First-principles data

Within DFT (r2SCAN), KLiO [P4/nmm] is found to have a computed E$_{gap}$ of 4.0 eV.